First-principles data

Crystal  Symmetry  Case  experimental value  Method  Remark  Result
gaseous Mg(NMe2)(OH)  -  name: (dimethylamido)(hydroxo)magnesium  -  binary-encounter-Bethe (BEB) theory on Hartree-Fock orbitals with an ωB97M-V threshold  not checked against measurements  maximum total electron ionization cross section σ_max 12.6 Å²; peak position of the electron-impact ionization cross section 74 eV
4H-SiC  -  B_C-F_i pair, 4H polytype, charge +1, spin 1/2, on the quasi-cubic site of C, about Cs symmetry, nucleus: C with 4 Si at 1.87 to 1.92 Å, 3.15 Å from the atom with the most spin, mean of 2 alike  -  r2SCAN on HSE06 geometries  -  Voronoi atomic spin population ρ 0.032 electrons
β-Si3N4(0001) with surface densities of 6.0 nm⁻² for NH2 and 6.0 nm⁻² for NH  -  band of the Hf-O stretch of O bonded to C and Hf (mixed with the torsion of NH2 bonded to Si; one mode per cell) at the reacting site after the step N-H* + Hf(MeCp)2Me(OMe) → N-Hf(MeCp)2(OMe)* + CH4, 1.5 nm² supercell  -  PBEsol  such values missed their lab check in r2SCAN+rVV10; the product may have lower forms; less sure, as it couples to atoms that were held  ν̃_harm 447 cm⁻¹
amorphous multicomponent oxide with In, Ga and Zn cations in a mole ratio of 1:3:6  -  O atom (bonded to 2 Ga and 2 Zn; 2.86 Å from the defect) at an O vacancy holding one H (charge +1; as H on metal; the missing O was bonded to 1 In, 1 Ga and 1 Zn; nearest metals Ga at 2.0 Å, Zn at 2.3 Å, In at 2.7 Å, Zn at 3.3 Å and Zn at 3.5 Å)  -  LAK on r2SCAN geometries  such values missed their lab check; a learned potential made the glass; includes a lasting rearrangement of the glass  NQCC C_Q for ¹⁷O -1.77 MHz
ZnEt2 adsorbed on hydroxylated monoclinic HfO2(-111), with 2.3 terminal OH and 2.3 bridging OH per nm²  -  associative (non-dissociative) adsorption at 0.76 nm⁻²  -  RPBE-D3//r2SCAN+rVV10  not checked against measurements  adsorption energy, defined as E(adsorbate/surface) − E(surface) − E(free adsorbate) -0.89 eV
TaCl5⁻/TaCl5(py) DEA channel (gas phase, intact pyridine as the neutral fragment)  -  py: pyridine  -  ωB97M-V//ωB97X-D3(BJ)  not checked against measurements  0 K thermochemical threshold energy -1.43 eV
the reaction Ni(tmeda)Cl2* + H* → Ni(tmeda)Cl* + HCl* on Ni/Si-terminated NiSi(111)  -  tmeda: tetramethylethylenediamine  -  r2SCAN+rVV10//rev-vdW-DF2  this method puts whole depositions too far uphill  Δ_rE for separately adsorbed species 0.16 eV
Mn at the fcc Rh Σ9 (221)[1-10] symmetric tilt GB  -  Γ = 1/0.87 atoms/nm²  -  RPBE  the same calculation in r2SCAN missed its lab check  segregation energy at the most stable site, relative to a substitutional site in bulk Rh (negative = favorable segregation) -0.08 eV
solid Mo(C10H9)(allyl)(CO)2 (C10H9 has SMILES Cc1cc2cccc[c-]2c1)  -  molecular crystal, space group P21/c, 4 formula units per primitive cell  -  PBE0-D4//rev-vdW-DF2  the same calculation in rev-vdW-DF2 missed its lab check on differences between like compounds  ΔE_sub (static, no vibrations) 102.0 kJ/mol; approximate solid-to-gas enthalpy change at 298 K (static energy change − 2RT) 97.1 kJ/mol; D4 vdW part of the vibrationless sublimation energy 107.3 kJ/mol
amorphous SiO2 with 4.1 OH per nm²  -  reaction [C2H3O2]* + Ru(chd)(CO)3 → [C2H3O2]Ru(chd)(CO)2* + CO (Ru(chd)(CO)3 = tricarbonyl(1,3-cyclohexadiene)ruthenium) at a full inhibitor layer of acetic acid (bound by AcOH + OH* → C2H3O2* + H2O; 3.4 per nm²), 1.45 nm² cell, gas at 10 Pa  -  transition-state theory on r2SCAN+rVV10  not checked against measurements; from a constrained structure, not a true saddle; one patch of a glass that a learned potential made; the slab has a lower form; with estimated vibrations  base-10 logarithm of the Arrhenius A factor for reaction from the adsorbed precursor state in s⁻¹ at 250 °C 13.9; log10 k_fwd (k_fwd in s⁻¹, adsorbed reactant) at 250 °C -2.7
entrance-channel complex of the gas-phase CH3CH2SH + Si(OH)(OSiH3)3 → H2O + Si(OSiH3)3(SCH2CH3) reaction  -  singlet; second reactant: a molecular model of a lone silanol; surface modeled: silica  -  r2SCAN-D4//ωB97X-D3(BJ)  not checked against measurements  enthalpy minus the summed enthalpies of the isolated reactants, all at 298 K -29.0 kJ/mol
K2SrIn7  Cmcm  r2SCAN structure, axes a < b < c  -  r2SCAN + Boltzmann transport with a constant mean free path  this method missed its lab check  apparent Hall density at T = 295 K based on the magnitude of the average R_H 1.02 ×10²² cm⁻³; ratio of Hall mobility to mean free path (in nm) at 295 K 1.44 cm²/Vs
bare TiN(100) surface  -  reaction Ru(EtCp)2 → C14H17Ru* + H* (by C-H scission, on the surface's metal atoms; Ru(EtCp)2 = bis(ethylcyclopentadienyl)ruthenium) at a full inhibitor layer of 1,3-dimethylimidazol-2-ylidene (bound by IMe → C5H7N2* + ½ H2; 3.4 per nm²), less one molecule per cell,, 1.78 nm² surface unit cell  -  rev-vdW-DF2//r2SCAN+rVV10  not checked against measurements; other bonds change too  final-state energy with products adsorbed, relative to reactants at infinite separation 0.33 eV
bare C54-TiSi2(001)  -  O atom (in ClMoO2; bonded to Mo, and to Si and Ti of the surface) of reacted MoO2Cl2 (split into ClMoO2 (on Si and Ti) and Cl (on Ti)), coverage 0.64 per nm²  -  RPBE ΔSCF on r2SCAN+rVV10 geometries  its lab check passed, but had no case like this; the thin slab distorts; the surface is metastable, as it has a lower form; other products may be lower  O 1s core-level binding energy (CLBE, Fermi-level reference, aligned to one measured peak) 530.51 eV
wurtzite AlN with Mg on 25% of the cation sites and Ta on 12.5% of the cation sites  -  (0001) film at -2% biaxial strain, one quasi-random Al30Mg12Ta6N48 cell  -  r2SCAN  not checked against measurements  lattice constant a 3.157 Å; lattice constant c 5.151 Å
Σ35 (513)[11-2] symmetric tilt grain boundary in fcc Al  -  -  -  RPBE  the same calculation in r2SCAN missed its lab check  E_GB 0.429 J/m²
Lu5Tl3  P63/mcm  r2SCAN-relaxed structure  -  PBEsol + Boltzmann transport with a constant mean free path  the same calculation in r2SCAN missed its lab check; the mean Hall coefficient's sign depends on the scattering that is assumed  ordinary Hall effect (OHE) coefficient in a weak a-axis magnetic field at 295 K (negative for electrons) 1.95 ×10⁻¹⁰ m³/C; ordinary weak-field Hall coefficient at 295 K with the field along the c axis (negative for electron-like carriers) -1.58 ×10⁻¹⁰ m³/C; direction-averaged ordinary low-field Hall coefficient R_H at 295 K (negative for electrons) 0.772 ×10⁻¹⁰ m³/C
TaN (100) surface  Fm-3m  optimized 1×1 slab, 15.4 Å thick, cut between layers with spacing d = 2.20 Å, Ta + N termination at both top and bottom  TaN (phase not stated): work function 4.3 eV (film, approximate, gate metal)  r2SCAN  in r2SCAN the structure is unstable, or nearly so, even before it's strained; may depend on the slab's thickness; r2SCAN probably overstates the clean faces' magnetism  work function 3.0 eV
gas-phase dissociative ionization e⁻ + MeCHO → CH2CHO⁺ (rearranged) + H + 2 e⁻  -  parent molecule: acetaldehyde  -  r2SCAN-D4//ωB97X-D3(BJ)  -  0 K thermochemical threshold energy 13.09 eV
wurtzite Ga0.75Sc0.25N with Y on 2.08% of the cation sites  -  stress-free, one quasi-random Ga35Sc12YN48 cell, single domain  -  r2SCAN  not checked against measurements  piezoelectric modulus e33 1.51 C m⁻²; piezoelectric modulus e31 -0.50 C m⁻²; piezoelectric modulus e15 -0.27 C m⁻²; effective e31 of a clamped film -1.18 C m⁻²
gaseous Mo(NtBu)2Me  -  name: bis(tert-butylimido)(methyl)molybdenum  -  ωB97M-V//ωB97X-D3(BJ)  -  energy of the relaxed cation relative to the cation at the neutral geometry -0.43 eV
La:AlN (layered hexagonal, held planar, 8.33 cat.% La, full dopant columns along [0001])  -  fully relaxed Al44La4N48 supercell  -  PBEsol  not checked against measurements  lattice constant a 3.429 Å; lattice constant c 4.158 Å
amorphous gallium zinc oxide with an atomic Ga:Zn ratio of 1:5  -  Zn atom (bonded to 4 O; 3.69 Å from the defect) at an O vacancy (charge +2; the missing O was bonded to 1 Ga and 3 Zn; nearest metals Zn at 2.1 Å, Zn at 2.2 Å, Zn at 2.3 Å, Ga at 2.4 Å and Zn at 3.5 Å)  -  r2SCAN  such values missed their lab check; a learned potential made the glass; includes a lasting rearrangement of the glass  zinc-67 quadrupolar coupling C_Q 20.1 MHz; electric field gradient asymmetry parameter 0.72
isolated neutral V–Se diatomic system  -  lowest-energy spin-unrestricted solution found  -  scalar-relativistic r2SCAN  -  ⟨S²⟩ at 2 Å 3.89
Na3B20  Cmmm  after r2SCAN structural relaxation, unit cell with c < a < b  -  r2SCAN  -  areal ballistic conductance for transport normal to the (001) plane 0.145 ×10¹⁵ S/m²; areal ballistic conductance for transport normal to the (100) plane 0.271 ×10¹⁵ S/m²; areal ballistic conductance for transport normal to the (010) plane 0.151 ×10¹⁵ S/m²; areal ballistic conductance for transport normal to the (110) plane 0.260 ×10¹⁵ S/m²; areal ballistic conductance for transport normal to the (101) plane 0.233 ×10¹⁵ S/m²; areal ballistic conductance for transport normal to the (011) plane 0.151 ×10¹⁵ S/m²
oxygen vacancy near the a-HfO2/a-In3GaZn2O8 interface  -  0.5 Å into the amorphous In3GaZn2O8 from interface 2, total charge 0, reaction: the O vacancy + H2 → 2 H on its cations  -  HISS  one path at one site in one model; may include a change elsewhere in the stack; not checked against measurements  energy of the final state with respect to the neutral site plus free H2 0.47 eV
O-site N in amorphous In-Zn mixed oxide ([In]:[Zn] = 5:1)  -  first shell of the O site before the defect is introduced: Zn at 2.07 Å, In at 2.16, 2.19 and 2.33 Å  -  HSE06  a learned potential made the glass; not checked against measurements, and a related check on crystals missed; a single hole may be bound too weakly; one site in one model; includes a lasting rearrangement of the glass  defect correlation energy U_eff -0.85 eV
bare Ir(111)  -  C atom (in C6H14NSi; bonded to 3 H and C; one of 4 alike) of reacted SiH3(NiPr2) (split into C6H14NSi (on Ir) and 3 × H (on Ir)), coverage 0.98 per nm²  -  PBEsol ΔSCF on r2SCAN+rVV10 geometries  its lab check passed, but had no case like this; other products may be lower; the hole is probably overscreened in this small cell; a charge-transfer final state, so the main line may lie higher  C 1s core-level binding energy (CLBE, Fermi-level reference, aligned to one measured peak) 284.67 eV
the gas-phase dissociative electron attachment e⁻ + SnMe2(OH) → SnMe(OH) + CH3⁻  -  -  -  r2SCAN-D4//ωB97X-D3(BJ)  not checked against measurements  0 K thermochemical threshold energy 1.33 eV
the gas-phase dissociative ionization e⁻ + GeH2(PH3) → GeH(PH3) + H⁺ + 2 e⁻  -  -  -  PBE0-D3(BJ)//ωB97X-D3(BJ)  not checked against measurements  0 K thermochemical threshold energy 16.44 eV
C in place of one Si atom 4.1 Å below the Si-terminated NbSi2(10-12) surface  -  -  -  BEEF-vdW on rescaled rev-vdW-DF2 geometries  the same calculation in rev-vdW-DF2 missed its lab check on pure metals  E_sub (C from CH4(g) − 2 H2(g), Si to Si(s)) 4.37 eV
Bi(SiH3)3⁺ → Bi(SiH3)2⁺ + SiH3 (gas phase)  -  -  -  ωB97M-V//ωB97X-D3(BJ)  not checked against measurements  0 K dissociation energy 1.97 eV